Computed values

Calculations on hexagonal vanadium nickel silicide V2Ni3Si [P63/mmc] (without spin polarization) with DFT-r2SCAN yield a density of 7.38 g/cm³, a cohesive energy of 5.03 eV/atom and a states at Fermi level of 1.57 per eV per atom.